## Sc3HfAg4 (I4/mmm), I4/mmm order with 50% unlike pairs
DFT-HSE06 results
remark: doubtful: it includes the strain energy of another functional's geometry
E − E(P4/mmm ordering): 0.180 meV atom⁻¹